First-principles data

Y-substituted wurtzite GaN (8.33% cation-site substitution) ((0001) film at -3% biaxial strain, one quasi-random Ga44Y4N48 cell, single domain) was studied in r²SCAN (remark: not checked against measurements), where its second-order elastic constant C11 equals 357 GPa, its second-order elastic constant C12 equals 167 GPa, its second-order elastic constant C13 equals 122 GPa, its second-order elastic constant C33 equals 388 GPa and its second-order elastic constant C44 equals 76 GPa. Within RPBE//rev-vdW-DF2, Cp adsorbed on Mo(111) (remark: the same calculation in rev-vdW-DF2 missed its lab check) is found to have an energy of formation from CH4(g) and H2(g) of 5.16 eV. Within ωB97M-V//ωB97X-D3(BJ), the gas-phase EI fragmentation pathway RuCl2(CO) + e⁻ → RuCl(CO) + Cl⁺ + 2e⁻ (remark: not checked against measurements; a ground state's spin is unsure) is found to have an Eth (thermochemical, 0 K) of 16.39 eV. rearranged OH-terminated amorphous SiO2 after adsorption of 1.4 HF/nm² (1.45 nm² cell) was studied in r2SCAN+rVV10 (remark: a rebuilt layer, which a real surface needn't reach; one patch of a glass that a learned potential made), where its VBM of the upper half of the slab vs. vacuum equals -8.19 eV and its lowest empty level of the top half of the slab, measured from vacuum equals -1.81 eV. Within r2SCAN on HSE06 geometries, an O substitutional on C adjacent to a missing C atom in 4H-SiC (4H polytype, charge -1, spin 1/2, on the hexagonal site of C and the quasi-cubic site of C, about Cs symmetry, nucleus: C with 4 Si at 1.86 to 1.93 Å, 3.91 Å from the atom with the most spin) (remark: in a test radical the isotropic part was over 25% off the all-electron value) is found to have a ¹³C Fermi contact term a of 14.5 MHz and a dipolar part of the ¹³C hyperfine interaction, (A∥ − A_iso)/2 of -0.15 MHz. Within DD-r2SCAN, N at a substitutional site in Ge (in its lowest form at each charge) is found to have an algebraically smallest eigenvalue of Pij, the elastic dipole tensor, in the -1 charge state with EF at the valence-band edge (positive if the crystal expands) of -15.1 eV, a middle principal elastic dipole moment at charge -1, Fermi level at VBM (sign convention: positive expands the crystal) of -15.1 eV and a maximum eigenvalue of the elastic dipole tensor Pij for q = -1 and EF = E_VBM (positive = expansive) of 4.1 eV. Within HSE06 on r2SCAN geometries, an O atom (neighbours Ga at 1.84 Å (which has 3 O), Ga at 1.98 Å (5 O), Zn at 1.98 Å (4 O); 2.78 Å from the defect) at an O vacancy holding one H (charge 0; as H on metal; the missing O was bonded to 2 Ga and 1 Zn; nearest metals Ga at 1.6 Å, Ga at 2.0 Å, Zn at 2.2 Å, Ga at 3.3 Å and Ga at 3.5 Å) in amorphous Ga-Zn mixed oxide with a molar Ga-to-Zn ratio of 1:1 (remark: a learned potential made the glass; it may ionize in a larger cell; this form is never the stable one in HSE06) is found to have a l = 0 component of the spin population in the atom's PAW augmentation sphere of 0.009 electrons and a np↑ − np↓ within the atomic PAW sphere of 0.057 electrons. ScPt2Sn (Fm-3m) (r2SCAN structure) was studied in r²SCAN (remark: the lattice has imaginary phonons at 295 K in one or more functionals), where its Sharvin conductance per unit area through the (001) plane equals 0.706 ×10¹⁵ S/m², its Sharvin conductance per unit area through the (110) plane equals 0.739 ×10¹⁵ S/m² and its Sharvin conductance per unit area through the (111) plane equals 0.761 ×10¹⁵ S/m². the reactant complex of the gas-phase ligand exchange MoCp(CO)2(NO) + AlH3 → MoH(CO)2(NO) + AlH2Cp (singlet) was studied in PBE0-D3(BJ)//ωB97X-D3(BJ) (remark: not checked against measurements), where its 298 K enthalpy referenced to the isolated reactants equals -56.5 kJ/mol. An O atom (bonded to 1 In and 2 Ga; 3.55 Å from the defect) at an O vacancy holding two H (charge +2; as one H on metal and a hydroxyl; the missing O was bonded to 4 Ga; nearest metals Ga at 1.8 Å, Ga at 2.0 Å, Ga at 2.2 Å, Ga at 2.2 Å and Ga at 3.3 Å) in amorphous In-Ga mixed oxide with a molar In-to-Ga ratio of 1:2 was studied in r²SCAN (remark: not checked against measurements; a learned potential made the glass; without the cell's charged background, about 0.2 eV higher per unit of positive charge; with the core hole its sign may differ), where its initial-state O 1s core-level binding energy shift relative to the O average in the defect-free film equals 0.62 eV and its O 1s binding energy shift in the initial-state approximation, relative to the same atom without the defect equals 0.47 eV. A Ga atom (neighbours O at 1.85, 1.89, 1.91 and 2.03 Å; H at 1.67 Å; nearest metal Ga at 2.79 Å; 1.67 Å from the defect) at an O vacancy holding one H (charge -1; as H on metal; the missing O was bonded to 2 In and 2 Ga; nearest metals Ga at 2.0 Å, In at 2.1 Å, In at 2.2 Å, Ga at 2.2 Å and In at 3.5 Å) in non-crystalline In–Ga–Zn oxide with [In]:[Ga]:[Zn] = 3:2:1 was studied in r²SCAN (remark: such values missed their lab check; a learned potential made the glass; metals trap two of the electrons, and in HSE06 such forms are almost never as stable as charge +1), where its ⁷¹Ga quadrupolar coupling constant C_Q equals 10.3 MHz and its asymmetry parameter η of the electric field gradient tensor equals 0.68. The reaction NH2* + HCOOH → O2CH* + NH3 on amorphous Si3N4 surface with 4.3 NH2 nm⁻² and 4.3 NH nm⁻² (1.16 nm² cell, gas at 10 Pa) was studied in transition-state theory on HSE06-D3(BJ)//r2SCAN+rVV10 (remark: r2SCAN+rVV10 missed its lab check on sticking probabilities; its edge-sharing tetrahedra may be unusually reactive; one patch of a glass that a learned potential made; the slab has a lower form), where its log10 of the site-normalised net rate (s⁻¹) at 150 °C, parallel reactions not considered equals -0.3, its log10 of the site-normalised net rate (s⁻¹) at 250 °C, parallel reactions not considered equals -0.2, its log10 of the site-normalised net rate (s⁻¹) at 350 °C, parallel reactions not considered equals -0.1 and its log10 of the site-normalised net rate (s⁻¹) at 450 °C, parallel reactions not considered equals 0.0. Randomly placed interstitial N atoms in NiAl (Pm-3m) (6.1 per 100 lattice sites) was studied in r2SCAN on PBEsol geometries, where its approximate percentage of the projected density of states at EF on Ni atoms equals 89 %, its approximate percentage of the projected density of states at EF on Al atoms equals 8 % and its approximate percentage of the projected density of states at EF on N atoms equals 3 %. An In atom (bonded to 5 O; 3.85 Å from the defect) at an O vacancy holding two H (charge +2; as one H on metal and a hydroxyl; the missing O was bonded to 2 In and 2 Zn; nearest metals Zn at 1.9 Å, Zn at 2.0 Å, In at 2.3 Å, In at 2.7 Å and Ga at 3.5 Å) in InGaZnO4 in a low-density amorphous state at 5.24 g/cm³ was studied in LAK on r2SCAN geometries (remark: such values missed their lab check, which had only other elements; a learned potential made the glass; the sign means little, as η is near 1), where its quadrupole coupling constant C_Q of ¹¹⁵In equals 239 MHz. HfSb2 (No. 58) (r2SCAN structure, axes c < a < b) was studied in PBEsol, where its ⟨vF⟩ equals 3.88 ×10⁵ m/s. a freestanding HfO2 membrane with (011) faces and 8 cation layers, derived from the polar oIII polymorph (Pca2_1) (polar axis c, with 3 × (O replaced by 2 F) on each face per 37 Å² cell) was studied in r2SCAN+rVV10 (remark: not checked against measurements), where its ⟨q_Bader⟩ of cations in cation layer 1 (numbered from the surface that P points to) equals 2.71 e, its ⟨q_Bader⟩ of cations in cation layer 2 (numbered from the surface that P points to) equals 2.70 e, its ⟨q_Bader⟩ of cations in cation layer 3 (numbered from the surface that P points to) equals 2.67 e, its ⟨q_Bader⟩ of cations in cation layer 4 (numbered from the surface that P points to) equals 2.66 e, its ⟨q_Bader⟩ of cations in cation layer 5 (numbered from the surface that P points to) equals 2.67 e and its ⟨q_Bader⟩ of cations in cation layer 6 (numbered from the surface that P points to) equals 2.67 e.